{"formula": "bare TiN(100) versus amorphous SiO2 with 4.1 OH per nm²", "case": "initial uptake of tetrakis(dimethylamido)molybdenum after the inhibitor acetylacetone (enol) (100 Pa; a layer with a one-molecule gap in each cell wherever it stays), gas-phase precursor at a pressure of 10 Pa", "xc": "transition-state theory on rev-vdW-DF2//r²SCAN+rVV10 (no better than guessing on published processes)", "remark": "this method missed its lab check on sticking probabilities; first steps on ideal surfaces, not a film's selectivity; one patch of a glass that a learned potential made; the slab has a lower form; this approach missed its lab check on selectivity; uptake on SiO2 may be too high; uptake on TiN(100) is rough", "log₁₀ of the uptake-rate ratio of TiN(100) to SiO2 at 150 °C": -36.8, "log₁₀ of the uptake-rate ratio of TiN(100) to SiO2 at 250 °C": -31.8, "log₁₀ of the uptake-rate ratio of TiN(100) to SiO2 at 350 °C": -28.8}